Simulation summary

With r2SCAN+rVV10 with HSE06 band edges, we obtain for In (101) on top of ThO2 (111) an Ec − EF at the interface of 2.14 eV. With r2SCAN+rVV10 with HSE06 band edges, we obtain for Fm-3m Na2Se(111) on F-43m CdS(111)B, fit 3 a barrier height for holes going from Na2Se to CdS of 0.0920 eV and a barrier height for electrons going from CdS to Na2Se of 0.929 eV. With r2SCAN+rVV10, we obtain for monolayer MoSSe stacked on monolayer ZrSSe an interlayer adhesion energy of 15.8 meV Å⁻², a d_int of 3.49 Å and an interface dipole of -0.0923 eV. Calculations on double-layer ZrTeSe4 with r2SCAN+rVV10 (remark: this method failed a lab check: work of separation) yield a work of separation W_sep of 0.276 J/m2. Calculations on Ba3ThN2Br in R3m with r2SCAN+rVV10 yield a shear elastic modulus of 11 GPa and a Young's modulus of elasticity of 32 GPa. Calculations on BaEuFe2O5 in P4/mmm with r2SCAN meta-GGA yield a B0 of 141 GPa. Calculations on Lu2Zr2Cu2O in I4/mmm with r2SCAN meta-GGA yield a shear elastic modulus of 50 GPa and a Young's modulus of elasticity of 129 GPa. Calculations on the interface between ScSi and InGaAs2 (001) with r2SCAN with HSE06 band edges (remark: this method failed a lab check: a barrier's change between two contacts on one III–V crystal; this method failed a lab check: a barrier's change between two nitrides or other such compounds on Si or Ge) yield an Ec − EF at the interface of -0.402 eV and an EF − Ev at the interface of 0.921 eV. With r2SCAN+rVV10, we obtain for ScZrTiOs3 in P63mc a r2SCAN+rVV10 work of adhesion to MgO(001) of 1.23 J/m2 and a ratio of work of adhesion to work of cohesion for the interface with MgO(001) (DFT, r2SCAN+rVV10) of 0.22. Calculations on Fm-3m LaN(100) on R-3m RbLaO2(10-14) with r2SCAN+rVV10 with HSE06 band edges yield a barrier height for holes going from LaN to RbLaO2 of 2.23 eV and a barrier height for electrons going from RbLaO2 to LaN of -1.88 eV. Calculations on ZrSi3 in Cmcm with r2SCAN meta-GGA yield a magnetic moment of 0.00 μB per atom. With r2SCAN+rVV10, we obtain for a Pm-3m BaSnO3 (100)/C2/m Ga2O3 (100) stack a W_sep of 2.17 J/m2, a smallest cross-interface atomic separation of 1.97 Å and an interface dipole of -0.692 eV.